DFT results

formula, symmetry, theory, cell volume per atom [Å3/atom]
orthorhombic NbRuCa2O7, "Ima2, no. 46", r2SCAN, 13